Computed values

trigonal MnTiAsSb (space group P3m1) by MACE-MPA-0 (machine-learned potential) -> wavenumber of the lowest-lying optical phonon at the Brillouin zone centre (negative if imaginary) 132.1 1/cm
orthorhombic YMn2GeC (space group Cmcm) by PBEsol -> wavenumber of the lowest-lying optical phonon at the Brillouin zone centre (negative if imaginary) 124.0 1/cm
beta-indium monoselenide, two-dimensional (2D) nanosheet, 2 layers by PBE+D3(BJ) -> wavenumber of the lowest-lying optical phonon at the Brillouin zone centre (negative if imaginary) 11.71 1/cm
Ge3SSeTe (space group P3m1) by SevenNet-l3i5 (machine-learned potential) (remark: doubtful: it relaxed to a cell whose proportions differ from the given one's by over 8%) -> wavenumber of the lowest-lying optical phonon at the Brillouin zone centre (negative if imaginary) 33.49 1/cm